Computed values

Calculations on Sc2Ag2Ti2Se5S3 [Cm, #8] with r²SCAN yield an average distance d_avg from S to the 4 nearest atoms of 2.508 Å and an average distance d_avg from Se to the 4 nearest atoms of 2.632 Å. With HISS, we obtain for the (100) facet of InTaO4 [Cmmm, #65] (13.5-Å-thick slab) a calculated Eg of 2.88 eV. With HISS, we obtain for the (110) surface of Pd2InAl [P4/mmm] (13.0 Å film) (remark: doubtful) a WF of 4.73 eV. With LDA, we obtain for the (001) facet of Pb2O3 [P2_1/c, #14] (7.2-Å-thick slab) an EA of 4.98 eV. With HSE06, we obtain for Sn substituting for Pt in L11 PtCu [R-3m] (25% Sn) a DOS within ~0.4 eV of EF of 0.206 states/eV per atom. Calculations on Pt substituting for Mg (site 1 of 2) in Mg3V2O8 [Cmce] (1 in 6) with LDA (remark: doubtful: it includes the strain energy of another functional's geometry) yield a ΔE_sub of 6.95 eV. Calculations on O-site P (4-fold site) in Sr2SnO4 [Cmce, #64] (sublattice concentration 1/16) with DD-r2SCANH yield a calculated HOMO-LUMO energy gap ΔEHL of 2.499 eV, a net magnetic moment of the simulation cell (spin only) of 1 μ_B and a largest local spin magnetic moment μ_spin of 0.495 μ_B. With HSE06, we obtain for Ir substituting for Ru (site 4 of 4) in TaNbRu4Rh2 [Pmm2] (1 in 16) a DOS within ~0.4 eV of EF of 0.680 states/eV per atom. Calculations on the (11-20) surface of CoCu2Al3 [P3m1] (4.1 Å film) with vdW-DF-cx yield a WF of 4.06 eV. With PET-OMAD-S (machine-learned potential), we obtain for the (10-10) surface of Cu5Si [P-62m] (7.6 Å film) a surface energy of 1.73 J/m^2. Calculations on AlGa5PAs2Sb3 [Cm, #8] with HSE06 yield a mass density of 5.038 g/cc, a mean nearest-neighbour distance of 2.476 Å, an a of 13.77 Å, a unit-cell edge length b of 4.154 Å, a c of 11.74 Å and a β (conventional cell) of 115.3 deg. With PBEsol, we obtain for the (10-10) facet of YAgSe2 [P-3m1, #164] (13.9-Å-thick slab) a calculated minimum direct energy gap of 0.738 eV. Calculations on a neutral Pt-on-Ga antisite (site 2 of 3) in Sr2Rh3PtGa4 [P-4m2] (30-atom cell) with r2SCAN+rVV10 yield a DOS within ~0.4 eV of EF of 0.404 states/eV per atom. Calculations on Ca4RhAg3 [R-3m, #166] with PBEsol yield a frequency of the lowest Γ-point optical mode (negative values denote imaginary frequencies) of 52.15 cm⁻¹. With HSE06, we obtain for the (11-20) surface of LaHfSbO6 [P312] (8.1 Å film) a calculated minimum direct energy gap of 4.234 eV. With WC, we obtain for the (001) facet of Hf4TaN4 [I4/m, #87] (4.5-Å-thick slab) a calculated Eg of 0.00 eV. With r²SCAN, we obtain for Pb-site Ir in rock-salt PbS (sublattice concentration 1/16) a largest local spin magnetic moment μ_spin of 0.287 μ_B. With r²SCAN, we obtain for the (001) facet of NbRh [P2/m, #10] (4.5-Å-thick slab) a surface energy of 2.18 J/m^2. Calculations on spinel SnGe2N4 with r²SCAN yield a calculated largest eigenvalue gap in the neighborhood of the Fermi level of 1.950 eV and a calculated HOMO-LUMO energy gap ΔEHL of 1.950 eV. Calculations on Bi substituting for Ga in Ga2Se2Te [I41md] (1 in 16) with PBEsol yield a ΔE_sub of 1.43 eV. With LDA, we obtain for Ti-site Ni (12-fold site) in Ti5Se4 [I4/m, #87] (sublattice concentration 1/15) (remark: doubtful: it includes the strain energy of another functional's geometry) a ΔE_sub of 0.89 eV. With MACE-MPA-0 (machine-learned potential), we obtain for a neutral Sb interstitial in Ga5As4Sb [I-4, #82] (vs. pure elements, 40 atoms/cell) a formation energy E_f of 3.30 eV. Calculations on Mo-site vanadium in Zr2MoCu [Fm-3m, #225] (sublattice concentration 1/8) with r²SCAN (remark: doubtful) yield a ΔE_sub of 0.16 eV. With r²SCAN, we obtain for LaMn6Sn4Ge2 [P6/mmm, #191] a magnetic moment of 1.69 μ_B/atom.